Q: What does MS2 give for La2Pt4InPb3 (P-4m2)?
A: The formation energy per atom is -0.6 eV/atom.

Task: estimate the DFT (PBEsol) result for Mn4Co8SnPb3 (No. 221) (uniaxial [001] strain of +1.6%).
Answer: electronic density of states near the Fermi level (within about 0.4 eV) 0.521 states/eV per atom, spin polarization near E_F 31.20 %, largest on-site spin moment 3.312 μ_B, strain energy 1.338 meV per atom and uniaxial stress (tension positive) 2.004 GPa

Task: estimate the HSE06+D3(BJ) result for TaMo2S5Te (P3m1).
Answer: electronic density of states near the Fermi level (within about 0.2 eV) 0.195 states/eV per atom

Q: What does DFT (PBEsol) give for Zr3HfO8 (Pmm2) (+1.5% shear strain between [100] and [010])?
A: The lowest optical-branch frequency at the BZ center (negative for an imaginary mode) is 86.05 cm^-1, the mean electronic dielectric constant ε_∞ is 5.482 and the mean long-wavelength refractive index is 2.341.

Q: What does DFT-LDA give for SrCa3Ir2Ag2N2 (Fmmm)?
A: The electronic density of states near the Fermi level (within about 0.4 eV) is 0.382 states/eV per atom.

Q: What does BEEF-vdW give for Pd6AuCu2Sn3 (Pmmm)?
A: The formation energy per atom is -0.3 eV/atom.

Q: What does DFT (PBEsol) give for KCd2Hg2P3 (No. 166)?
A: The formation energy per atom is -0.1 eV/atom.

Q: What does HSE06 hybrid DFT give for CaZnTi4O8 (No. 38)?
A: The formation energy per atom is -2.8 eV/atom.

Task: estimate the r2SCAN meta-GGA result for WCo5 (Cmmm).
Answer: net spin moment 0.9 μB/atom

Task: estimate the r2SCAN meta-GGA result for SrN6 (P21/m).
Answer: median energy of optical excitations 6.177 eV

Q: What does MACE-MPA-0 (machine-learned potential) give for Pd3Co3Pt2Ni2 (P4mm)?
A: The c44 is 115.5 GPa, the Poisson's ratio (Voigt–Reuss–Hill average) is 0.308, the polycrystalline longitudinal elastic wave velocity v_l is 4.985 km/s, the transverse sound velocity v_t of the polycrystalline aggregate is 2.625 km/s and the Debye temperature derived from elastic moduli is 367.6 K.

Task: estimate the r2SCAN meta-GGA result for GaBP2 (P3m1) (+1.6% biaxial strain in the (11-20) plane).
Answer: strain energy 7.231 meV per atom and avg. in-plane stress (+ = tension) 4.481 GPa

Task: estimate the HSE06 hybrid DFT result for Pt5Cu (No. 38) (remark: doubtful: it includes the strain energy of another functional's geometry).
Answer: relative energy vs. the Cmmm polymorph 94.87 meV per atom

Q: What does DFT (PBEsol) give for CuBiTe (No. 15)?
A: The lowest optical-branch frequency at the BZ center (negative for an imaginary mode) is 22.17 cm^-1.

Q: What does HSE06 hybrid DFT give for TiPdNiAl (No. 187)?
A: The calculated band-gap energy is 0.0 eV.

Task: estimate the DFT (PBEsol) result for MgHg5SeTe5 (P3m1) (-1.5% uniaxial strain along [1-100]).
Answer: strain energy 0.771 meV per atom and uniaxial stress (tension positive) -0.540 GPa

Q: What does r2SCAN meta-GGA give for Sn3Cd3SSe5 (No. 156) (in the Pb3Cd3SSe5 lattice)?
A: The hole effective mass (harmonic mean over directions) is 0.979 m_0.

Task: estimate the DFT (PBEsol) result for Cs2Li4WO6 (No. 164).
Answer: formation energy per atom -1.9 eV/atom

Q: What does DFT (PBEsol) give for BeCu2SnSe4 (No. 39) (remark: doubtful: it relaxed to a cell whose proportions differ from the given one's by over 8%)?
A: The formation energy per atom is -0.3 eV/atom.

Q: What does DFT-LDA give for Cr3Ir13 (No. 38) (remark: doubtful)?
A: The net spin moment is 0.0 μB/atom.

Q: What does r2SCAN+D3(BJ) give for C5H14ClN3 (P21/c) (at 2 GPa)?
A: The calculated band-gap energy is 4.8 eV.

Task: estimate the DFT (PBEsol) result for Mn3CoNi4 (No. 123).
Answer: volumetric mass density 9.074 g/cm3, average nearest-neighbor distance 2.424 Å, cell length a 2.424 Å, c 14.28 Å and ⟨d⟩ from the Mn site to its 12 NNs 2.459 Å

Q: What does OFR2 give for Al (Fm-3m)?
A: The electronic density of states near the Fermi level (within about 0.2 eV) is 0.394 states/eV per atom, the average Fermi velocity is 14.13 10⁵ m/s and the relative energy vs. the Pm-3n polymorph is -91.44 meV per atom.

Task: estimate the r2SCAN+rVV10 result for NbPt2SSe5 (No. 156).
Answer: formation energy per atom -0.6 eV/atom

Task: estimate the v2-sregTM result for ordered MnAl1.5Ga1.5 (No. 21).
Answer: electronic density of states near the Fermi level (within about 0.2 eV) 0.300 states/eV per atom, spin polarization near E_F 50.83 % and largest on-site spin moment 1.950 μ_B

Q: What does r2SCAN+SOC give for HfRh4In2Si (No. 123)?
A: The volume per atom is 16 A^3/atom.

Task: estimate the DFT (PBEsol) result for BaLuCuFeO5 (No. 99) (+1.5% uniaxial deformation along [110], cell otherwise fixed) (remark: not the ground state).
Answer: calculated band-gap energy 0.0 eV

Q: What does DFT (PBEsol) give for Ta2In (I4/mmm)?
A: The electronic density of states near the Fermi level (within about 0.2 eV) is 0.715 states/eV per atom, the average Fermi velocity is 3.942 10⁵ m/s, the G_VRH is 73.72 GPa, the Young's modulus (Voigt–Reuss–Hill average) is 191.3 GPa, the c11 is 220.3 GPa and the c12 is 171.7 GPa.

Q: What does DFT (PBEsol) give for K2MgCl2I2 (No. 139) (2 GPa)?
A: The calculated band-gap energy is 3.8 eV.

Q: What does vdW-DF3-opt1 give for ordered Cs0.5Rb0.5HgSb0.5P0.5 (No. 164) (remark: doubtful: it includes the strain energy of another functional's geometry)?
A: The formation energy per atom is -0.3 eV/atom.

Task: estimate the DFT-LDA result for Y3Si2C2 (No. 139).
Answer: electronic density of states near the Fermi level (within about 0.2 eV) 0.578 states/eV per atom

Task: estimate the rVV10 result for C3H3BrN2O3 (P21/m).
Answer: average electron effective mass 4.12 m_0